I5LiPuRb2 (space group Cmc2_1); r²SCAN+U; mean Bader charge (Rb): 0.84 e; mean Bader charge (Li): 0.90 e; mean Bader charge (Pu): 1.42 e; mean Bader charge (I): -0.80 e
ZnSnAsP (space group Cc); HSE; computed band gap: 1.14 eV
MoFe2Ge3 (space group Pmc21); r²SCAN; field gradient Vzz (Mo): -2.63 ×10²¹ V/m²; field gradient's asymmetry (Mo): 0.49; quadrupole coupling size (Mo): 1.40 MHz; highest NQR line (Mo): 0.403 MHz
Sb4SeSn5 (space group I4/mmm); r²SCAN+rVV10; electrons per atom (filled shells, Sn 5s): 1.6; band centre from the Fermi level (filled shells, Sn 5s): -6.82 eV; electrons per atom (filled shells, Sn 5p): 2.2; electrons per atom (filled shells, Sb 5s): 1.6; band centre from the Fermi level (filled shells, Sb 5s): -9.24 eV; electrons per atom (filled shells, Sb 5p): 3.3
GeIn2Sr5 (space group I4/mcm); r²SCAN (remark: elastically unstable); density: 4.14 g/cm³
Ti2VW (space group F-43m); r²SCAN; mean Bader basin volume (Ti): 11.4 Å³; mean Bader basin volume (V): 13.3 Å³; mean Bader basin volume (W): 26.8 Å³
V4GaC2Sb (space group P-6m2); r²SCAN; volume: 12.7 Å³/atom
MnFeB (space group Pmma); r²SCAN; magnetisation: 1.96 T; spin polarisation at Fermi level: -12 %